Simulation summary

DFT (r2SCAN) gives rhombohedral Mg$_{17}$Ca$_2$ (No. 166) a calculated band gap E$_g$ of 0.00 eV.
hybrid DFT (HSE06) gives triclinic Pd$_2$CuKF$_8$ (No. 2) a calculated band gap E$_g$ of 1.93 eV.
hybrid DFT (HSE06) gives trigonal Al$_2$InF$_9$ (No. 150) a calculated band gap E$_g$ of 7.85 eV.
hybrid DFT (HSE06) predicts that cubic TiRhSr$_2$O$_6$ (No. 225) has a calculated band gap E$_g$ of 0.00 eV.
DFT (r2SCAN) gives cubic AuCu$_4$Ca (No. 216) a calculated band gap E$_g$ of 0.00 eV.
GW (G0W0 from r2SCAN) gives monoclinic AuAsO$_4$ (No. 15) a calculated band gap E$_g$ of 4.30 eV.
DFT (r2SCAN) predicts that orthorhombic IrNiY$_2$ (No. 38) has a calculated band gap E$_g$ of 0.00 eV.
hybrid DFT (HSE06) gives Ag2PbSiF8 (P2/m) a calculated band gap E$_g$ of 3.79 eV.
hybrid DFT (HSE06) predicts that monoclinic InCsCl$_2$ (No. 12) has a calculated band gap E$_g$ of 3.42 eV.
DFT (r2SCAN) predicts that tetragonal PaLuO$_4$ (No. 123) has a calculated band gap E$_g$ of 2.55 eV.
GW (G0W0 from r2SCAN) predicts that double perovskite MnCoY$_2$O$_6$ has a calculated band gap E$_g$ of 1.97 eV.
hybrid DFT (HSE06) predicts that NpO2(IO3) (Pna21) has a calculated band gap E$_g$ of 3.95 eV.
DFT (r2SCAN) predicts that rhombohedral HfTl$_2$Te$_3$O$_{12}$ (No. 166) has a calculated band gap E$_g$ of 2.53 eV.
hybrid DFT (HSE06) predicts that monoclinic UCr$_2$Se$_6$ (No. 12) has a calculated band gap E$_g$ of 0.00 eV.
hybrid DFT (HSE06) gives TlCaBiO4 (Imma) a calculated band gap E$_g$ of 2.11 eV.
hybrid DFT (HSE06) gives RuFr2Cl6 (#225) a calculated band gap E$_g$ of 1.82 eV.
r2SCAN+rVV10 predicts that monoclinic InNaRb$_2$I$_4$ (No. 10) has a calculated band gap E$_g$ of 2.97 eV.
hybrid DFT (HSE06) predicts that orthorhombic Rb$_2$As$_2$P (No. 69) has a calculated band gap E$_g$ of 1.03 eV.
DFT (r2SCAN) predicts that orthorhombic AgPd$_8$Sb$_2$ (No. 71) has a calculated band gap E$_g$ of 0.00 eV.
DFT (r2SCAN) gives monoclinic SnCo$_2$Y$_2$ (No. 15) a calculated band gap E$_g$ of 0.00 eV.
hybrid DFT (HSE06) predicts that orthorhombic Ga$_2$Ba$_5$As$_6$ (No. 55) has a calculated band gap E$_g$ of 0.34 eV.
hybrid DFT (HSE06) predicts that triclinic PrB$_2$O$_4$Cl (No. 2) (remark: 4f levels left out) has a calculated band gap E$_g$ of 6.60 eV.
DFT (r2SCAN) predicts that cubic RhBiBa$_2$O$_6$ (No. 225) has a calculated band gap E$_g$ of 0.00 eV.
DFT (r2SCAN) predicts that TiRu3P2 (Pmc21) has a calculated band gap E$_g$ of 0.00 eV.
hybrid DFT (HSE06) predicts that Li2Mg3F8 (Cmce) has a calculated band gap E$_g$ of 9.34 eV.
DFT (r2SCAN) gives orthorhombic Ga$_3$PdEu (No. 63) a calculated band gap E$_g$ of 0.00 eV.
hybrid DFT (HSE06) gives BaSiP2 (I-42d) a calculated band gap E$_g$ of 1.41 eV.
hybrid DFT (HSE06) gives triclinic BiLi$_3$O$_3$ (No. 2) a calculated band gap E$_g$ of 3.41 eV.
DFT (r2SCAN) predicts that rhombohedral Pu$_3$PaNa$_4$S$_8$ (No. 166) has a calculated band gap E$_g$ of 0.00 eV.
hybrid DFT (HSE06) predicts that monoclinic BiAu$_2$BaSb (No. 11) has a calculated band gap E$_g$ of 0.00 eV.
hybrid DFT (HSE06) predicts that monoclinic IrAg$_2$LiCl$_8$ (No. 10) has a calculated band gap E$_g$ of 0.00 eV.
hybrid DFT (HSE06) gives RhInO$_3$ perovskite a calculated band gap E$_g$ of 2.19 eV.